orthorhombic Ti2VIn [Cmcm]
functional: r2SCAN meta-GGA
elastic shear modulus: 58 GPa
Young's modulus E: 146 GPa